Q: What does HSEsol+SOC give for Mg2ZnAl2 in P2/m?
A: The volume is 18 Å³/atom.

Q: What does vdW-DF3-opt1 give for BaPbTa2S6 in P4/mmm?
A: The volume is 22 Å³/atom.

Q: What does DFT-HSE06 give for CuZnGa2 in Cmcm (-2% biaxial strain parallel to (010))?
A: The volume is 15 Å³/atom.

Task: estimate the MACE-MPA-0 (machine-learned potential) result for CuInGe2O6 in R3.
Answer: volume 11 Å³/atom

Task: estimate the PET-OMat-S (machine-learned potential) result for Au3Cu4Si in P4/mmm (pressure: 3 GPa).
Answer: volume 14 Å³/atom

Q: What does DFT-PBEsol give for Pt6FeIr in P-3m1?
A: The volume is 15 Å³/atom.

Q: What does r²SCAN+D3(BJ) give for β-KrF2 (pressure: 4 GPa)?
A: The volume is 17 Å³/atom.

Q: What does PET-OMAD-S (machine-learned potential) give for C14 YOs2 (+3.6% biaxial strain parallel to (0001))?
A: The volume is 18 Å³/atom.